Calculated properties

W-site B in amorphous Ta$_{40}$W$_{35}$Si$_{25}$, mean value over the sites sampled
functional: DFT (r2SCAN)
remark: not checked against measurements; a learned potential made the glass; some hops don't start from their lowest state; only 2 sites gave a value; sites were chosen for an easy hop of the host's atom
migration barrier into a neighboring W vacancy: 1.02 eV

Ge on W's site in amorphous WSi2, mean over sites
functional: PBEsol on r2SCAN geometries
remark: not checked against measurements; a learned potential made the glass; other atoms move most in some hops; sites were chosen for an easy hop of the host's atom
migration barrier into a neighboring W vacancy: 0.57 eV

W-site Hf in amorphous W$_{36}$Si$_{14}$N$_{50}$, mean value over the sites sampled
functional: RPBE on r2SCAN geometries
remark: not checked against measurements; a learned potential made the glass; sites were chosen for an easy hop of the host's atom
migration barrier into a neighboring W vacancy: 1.29 eV

W-site Bi in amorphous W$_{64}$B$_{20}$N$_{16}$, mean value over the sites sampled
functional: PBEsol on r2SCAN geometries
remark: not checked against measurements; a learned potential made the glass; some hops end in hardly any well; only 1 site gave a value; sites were chosen for an easy hop of the host's atom
migration barrier into a neighboring W vacancy: 0.01 eV
vacancy-mechanism activation energy referenced to W self-diffusion, ΔE$_{m}$ − E$_{b}$ with E$_{b}$ positive for attraction: -2.12 eV